Relaxed structures from a DFT study of HfNF3 adsorbed on Hf/N-terminated HfN(100)

They can include metastable forms and reference structures, such as a clean host or a free molecule. Learned potentials proposed many of the starting structures, and made any amorphous part.

A slab (F3Hf41N41), relaxed in rev-vdW-DF2 with the first 40 atoms held:
85
Lattice="10.1277 0 0 0 10.1277 0 0 0 25" pbc="T T F"
N 0.01 0 6
Hf 5.074 0 6
N 3.048 1.013 6
Hf 8.112 1.013 6
Hf 1.023 2.026 6
N 6.087 2.026 6
Hf 4.061 3.038 6
N 9.125 3.038 6
N 2.035 4.051 6
Hf 7.099 4.051 6
Hf 0.01 5.064 6
N 5.074 5.064 6
Hf 3.048 6.077 6
N 8.112 6.077 6
N 1.023 7.089 6
Hf 6.087 7.089 6
N 4.061 8.102 6
Hf 9.125 8.102 6
Hf 2.035 9.115 6
N 7.099 9.115 6
Hf 0.01 0 8.265
N 5.074 0 8.265
Hf 3.048 1.013 8.265
N 8.112 1.013 8.265
N 1.023 2.026 8.265
Hf 6.087 2.026 8.265
N 4.061 3.038 8.265
Hf 9.125 3.038 8.265
Hf 2.035 4.051 8.265
N 7.099 4.051 8.265
N 0.01 5.064 8.265
Hf 5.074 5.064 8.265
N 3.048 6.077 8.265
Hf 8.112 6.077 8.265
Hf 1.023 7.089 8.265
N 6.087 7.089 8.265
Hf 4.061 8.102 8.265
N 9.125 8.102 8.265
N 2.035 9.115 8.265
Hf 7.099 9.115 8.265
Hf 8.096 1 10.528
Hf 1.021 2.025 10.506
N 9.118 3.038 10.546
Hf 4.072 3.052 10.528
Hf 7.091 4.082 10.521
Hf 10.127 5.075 10.521
Hf 3.082 6.098 10.522
Hf 9.095 8.093 10.521
Hf 2.057 9.099 10.51
Hf 5.072 10.088 10.523
N 3.05 1.013 10.556
N 6.085 2.023 10.558
N 2.035 4.059 10.557
N 5.075 5.067 10.569
N 8.104 6.081 10.579
N 1.023 7.091 10.556
Hf 6.073 7.097 10.583
N 4.064 8.1 10.595
N 7.095 9.114 10.569
N 0.016 10.121 10.558
Hf 0.016 0.008 12.692
Hf 3.041 1.051 12.697
Hf 6.087 2.03 12.692
Hf 9.125 3.017 12.693
Hf 2.012 4.049 12.695
Hf 1.008 7.083 12.69
N 5.068 0.025 12.771
N 1.018 2.022 12.846
N 4.05 3.025 12.849
N 7.107 4.043 12.792
N 0.029 5.049 12.843
Hf 5.037 4.978 12.803
Hf 8.201 6.028 12.827
N 3.024 6.064 12.772
N 9.136 8.109 12.793
N 1.999 9.139 12.802
Hf 7.146 9.195 12.803
N 8.116 1.03 12.852
N 6.092 7.085 12.928
Hf 3.952 8.158 13.06
F 7.998 6.133 14.935
F 5.28 5.167 14.982
Hf 5.977 7.143 15.027
N 4.278 7.992 14.993
F 7.137 8.888 14.982

A slab (F3Hf41N41), relaxed in rev-vdW-DF2 with the first 40 atoms held:
85
Lattice="10.1277 0 0 0 10.1277 0 0 0 25" pbc="T T F"
N 0.01 0 6
Hf 5.074 0 6
N 3.048 1.013 6
Hf 8.112 1.013 6
Hf 1.023 2.026 6
N 6.087 2.026 6
Hf 4.061 3.038 6
N 9.125 3.038 6
N 2.035 4.051 6
Hf 7.099 4.051 6
Hf 0.01 5.064 6
N 5.074 5.064 6
Hf 3.048 6.077 6
N 8.112 6.077 6
N 1.023 7.089 6
Hf 6.087 7.089 6
N 4.061 8.102 6
Hf 9.125 8.102 6
Hf 2.035 9.115 6
N 7.099 9.115 6
Hf 0.01 0 8.265
N 5.074 0 8.265
Hf 3.048 1.013 8.265
N 8.112 1.013 8.265
N 1.023 2.026 8.265
Hf 6.087 2.026 8.265
N 4.061 3.038 8.265
Hf 9.125 3.038 8.265
Hf 2.035 4.051 8.265
N 7.099 4.051 8.265
N 0.01 5.064 8.265
Hf 5.074 5.064 8.265
N 3.048 6.077 8.265
Hf 8.112 6.077 8.265
Hf 1.023 7.089 8.265
N 6.087 7.089 8.265
Hf 4.061 8.102 8.265
N 9.125 8.102 8.265
N 2.035 9.115 8.265
Hf 7.099 9.115 8.265
Hf 8.128 1.039 10.511
Hf 1.003 2.059 10.52
Hf 4.048 3.049 10.525
Hf 7.137 4.053 10.52
Hf 3.035 6.066 10.52
Hf 6.099 7.079 10.525
N 4.065 8.096 10.547
Hf 9.121 8.084 10.52
Hf 2.034 9.117 10.527
Hf 5.076 10.126 10.514
N 0.009 0.005 10.563
N 3.042 1.019 10.559
N 6.087 2.032 10.562
N 9.125 3.038 10.582
N 2.03 4.055 10.581
Hf -0.001 5.045 10.571
N 5.082 5.061 10.559
N 8.116 6.073 10.579
N 1.018 7.081 10.56
N 7.104 9.126 10.556
Hf 3.053 0.995 12.703
Hf 6.058 2.02 12.701
Hf 5.07 5.071 12.698
Hf 1.058 7.152 12.707
Hf 4.072 8.108 12.7
Hf 7.094 9.121 12.697
Hf 0.02 10.114 12.702
N 5.079 0 12.85
N 8.093 0.982 12.792
N 1.039 2.007 12.77
N 4.067 3.036 12.839
Hf 2.089 4.04 12.819
N 7.073 4.053 12.769
N 3.056 6.092 12.809
Hf 8.071 6.112 12.819
N 6.079 7.091 12.845
N 9.127 8.117 12.808
N 0.024 5.088 12.93
N 2.043 9.127 12.859
Hf 9.085 2.961 13.058
F 1.898 4.278 14.947
F 8.38 6.105 14.947
N 9.193 3.177 15.006
Hf 10.031 4.848 15.295
F 0.113 5.263 17.177
